DFT results

r2SCAN with HSE06 band edges predicts that TaB deposited on Si(111) (remark: this method failed its lab check) has an electron barrier of 0.58 eV and a hole barrier of 0.54 eV.